We ran HSE06 hybrid DFT on an adatom of Br on free-standing monolayer 2H-MoS2 (remark: such sites, shapes and spins missed their lab check) and found that its z(Br) − z(outer atomic plane), charge state q = 0 is 2.61 Å, its Bader partial charge on the Br atom, cell charge 0 is -0.22 e, its total magnetic moment (spin only) in charge state -1 is 0.0 Bohr magnetons, its nearest-neighbour Br–S distance in charge state -1 is 3.18 Å, its z(Br) − z(outer atomic plane), charge state q = -1 is 2.63 Å and its Bader partial charge on the Br atom, cell charge -1 is -0.66 e.
We ran HSE06 hybrid DFT on Br adatom on free-standing monolayer 2H-WSe<sub>2</sub> (remark: such sites, shapes and spins missed their lab check) and found that its z(Br) − z(outer atomic plane), charge state q = 0 is 2.71 Å, its Bader partial charge on the Br atom, cell charge 0 is -0.30 e, its total magnetic moment (spin only) in charge state -1 is 0.0 Bohr magnetons, its nearest-neighbour Br–Se distance in charge state -1 is 3.30 Å, its z(Br) − z(outer atomic plane), charge state q = -1 is 2.72 Å and its Bader partial charge on the Br atom, cell charge -1 is -0.73 e.